Formula  Theory  Remark  Result
β-Al0.75In0.25GaO3/β-(Al0.25Ga0.75)2O3 interface, pseudomorphic on β-(Al0.25Ga0.75)2O3(010)  a dielectric-dependent hybrid + SOC  this method failed a lab check: barrier for holes  valence-band edge of β-Al0.75In0.25GaO3 above that of β-(Al0.25Ga0.75)2O3 -0.00410 eV
β-(In0.125Ga0.875)2O3/β-(In0.25Ga0.75)2O3 interface, pseudomorphic on β-(In0.125Ga0.875)2O3(001)  a dielectric-dependent hybrid + SOC  this method failed a lab check: barrier for holes  valence-band edge of β-(In0.125Ga0.875)2O3 above that of β-(In0.25Ga0.75)2O3 -0.0532 eV
Sr<sub>0.5</sub>Ca<sub>0.5</sub>TiO<sub>3</sub>/KTaO<sub>3</sub> interface, pseudomorphic on AgNbO<sub>3</sub>(001)  a dielectric-dependent hybrid + SOC  -  valence-band edge of Sr<sub>0.5</sub>Ca<sub>0.5</sub>TiO<sub>3</sub> above that of KTaO<sub>3</sub> 0.432 eV; computed energy gap of Sr<sub>0.5</sub>Ca<sub>0.5</sub>TiO<sub>3</sub> 3.63 eV; computed energy gap of KTaO<sub>3</sub> 3.83 eV
β-Al<sub>1.25</sub>In<sub>0.5</sub>Ga<sub>0.25</sub>O<sub>3</sub>/β-(Al<sub>0.25</sub>Ga<sub>0.75</sub>)<sub>2</sub>O<sub>3</sub> interface, pseudomorphic on β-Ga<sub>2</sub>O<sub>3</sub>(−201)  a dielectric-dependent hybrid + SOC  this method failed a lab check: barrier for holes  valence-band edge of β-Al1.25In0.5Ga0.25O3 above that of β-(Al0.25Ga0.75)2O3 0.112 eV
β-Al<sub>0.25</sub>In<sub>0.25</sub>Ga<sub>1.5</sub>O<sub>3</sub>/β-(Al<sub>0.375</sub>Ga<sub>0.625</sub>)<sub>2</sub>O<sub>3</sub> interface, pseudomorphic on β-Ga<sub>2</sub>O<sub>3</sub>(001)  a dielectric-dependent hybrid + SOC  this method failed a lab check: barrier for holes  valence-band edge of β-Al0.25In0.25Ga1.5O3 above that of β-(Al0.375Ga0.625)2O3 0.0360 eV
Cd<sub>0.0625</sub>Mg<sub>0.9375</sub>Se<sub>0.6875</sub>Te<sub>0.3125</sub>/AlSb interface, pseudomorphic on InAs(110)  HSE06 + SOC  -  valence-band edge of Cd<sub>0.0625</sub>Mg<sub>0.9375</sub>Se<sub>0.6875</sub>Te<sub>0.3125</sub> above that of AlSb -1.70 eV; computed energy gap of Cd<sub>0.0625</sub>Mg<sub>0.9375</sub>Se<sub>0.6875</sub>Te<sub>0.3125</sub> 2.75 eV; computed energy gap of AlSb 1.36 eV
In0.125Ga0.875N/In0.3125Al0.6875N on GaN(0001)  HSE06 + SOC  this method failed a lab check: barrier for holes  valence-band edge of In<sub>0.125</sub>Ga<sub>0.875</sub>N above that of In<sub>0.3125</sub>Al<sub>0.6875</sub>N 0.0164 eV
GaSb/CdMgSe (Cd fraction 0.9375) interface, pseudomorphic on GaSb(110)  HSE06 + SOC  -  valence-band edge of GaSb above that of Cd<sub>0.9375</sub>Mg<sub>0.0625</sub>Se 1.55 eV; computed energy gap of GaSb 0.593 eV; computed energy gap of Cd<sub>0.9375</sub>Mg<sub>0.0625</sub>Se 1.50 eV
SrTiO<sub>3</sub>/CaHfO<sub>3</sub> interface, pseudomorphic on AgNbO<sub>3</sub>(001)  a dielectric-dependent hybrid + SOC  -  valence-band edge of SrTiO<sub>3</sub> above that of CaHfO<sub>3</sub> 0.683 eV; computed energy gap of SrTiO<sub>3</sub> 3.44 eV; computed energy gap of CaHfO<sub>3</sub> 6.72 eV
SrZrO<sub>3</sub>/PbSnO<sub>3</sub> interface, pseudomorphic on KNbO<sub>3</sub>(001)  a dielectric-dependent hybrid + SOC  -  valence-band edge of SrZrO<sub>3</sub> above that of PbSnO<sub>3</sub> -0.942 eV; computed energy gap of SrZrO<sub>3</sub> 5.90 eV; computed energy gap of PbSnO<sub>3</sub> 3.18 eV
KNbO3/BaTiO3 on KNbO3(001)  a dielectric-dependent hybrid + SOC  -  valence-band edge of KNbO<sub>3</sub> above that of BaTiO<sub>3</sub> -0.143 eV; computed energy gap of KNbO<sub>3</sub> 2.89 eV; computed energy gap of BaTiO<sub>3</sub> 3.18 eV
KNb<sub>0.5</sub>Sb<sub>0.5</sub>O<sub>3</sub>/CaZrO<sub>3</sub> interface, pseudomorphic on CaZrO<sub>3</sub>(001)  a dielectric-dependent hybrid + SOC  -  valence-band edge of KNb<sub>0.5</sub>Sb<sub>0.5</sub>O<sub>3</sub> above that of CaZrO<sub>3</sub> 0.0626 eV; computed energy gap of KNb<sub>0.5</sub>Sb<sub>0.5</sub>O<sub>3</sub> 4.33 eV; computed energy gap of CaZrO<sub>3</sub> 6.16 eV
SrZrO<sub>3</sub>/SrSnO<sub>3</sub> interface, pseudomorphic on LaScO<sub>3</sub>(001)  a dielectric-dependent hybrid + SOC  -  valence-band edge of SrZrO<sub>3</sub> above that of SrSnO<sub>3</sub> 0.106 eV; computed energy gap of SrZrO<sub>3</sub> 5.90 eV; computed energy gap of SrSnO<sub>3</sub> 4.25 eV
Sr<sub>0.5</sub>Ca<sub>0.5</sub>SnO<sub>3</sub>/YGa<sub>0.25</sub>In<sub>0.75</sub>O<sub>3</sub> interface, pseudomorphic on PbSnO<sub>3</sub>(001)  a dielectric-dependent hybrid + SOC  -  valence-band edge of Sr<sub>0.5</sub>Ca<sub>0.5</sub>SnO<sub>3</sub> above that of YGa<sub>0.25</sub>In<sub>0.75</sub>O<sub>3</sub> -0.849 eV; computed energy gap of Sr<sub>0.5</sub>Ca<sub>0.5</sub>SnO<sub>3</sub> 4.33 eV; computed energy gap of YGa<sub>0.25</sub>In<sub>0.75</sub>O<sub>3</sub> 4.80 eV
β-(Al<sub>0.75</sub>Ga<sub>0.25</sub>)<sub>2</sub>O<sub>3</sub>/β-(Al<sub>0.375</sub>Ga<sub>0.625</sub>)<sub>2</sub>O<sub>3</sub> interface, pseudomorphic on β-Al<sub>1.25</sub>Ga<sub>0.75</sub>O<sub>3</sub>(010)  a dielectric-dependent hybrid + SOC  this method failed a lab check: barrier for holes  valence-band edge of β-(Al0.75Ga0.25)2O3 above that of β-(Al0.375Ga0.625)2O3 -0.147 eV
Hg0.25Mg0.75S0.875Te0.125/GaAs0.1875P0.375Sb0.4375 on Ge0.9375Sn0.0625(110)  HSE06 + SOC  -  valence-band edge of Hg<sub>0.25</sub>Mg<sub>0.75</sub>S<sub>0.875</sub>Te<sub>0.125</sub> above that of GaAs<sub>0.1875</sub>P<sub>0.375</sub>Sb<sub>0.4375</sub> -1.52 eV; computed energy gap of Hg<sub>0.25</sub>Mg<sub>0.75</sub>S<sub>0.875</sub>Te<sub>0.125</sub> 2.32 eV; computed energy gap of GaAs<sub>0.1875</sub>P<sub>0.375</sub>Sb<sub>0.4375</sub> 1.18 eV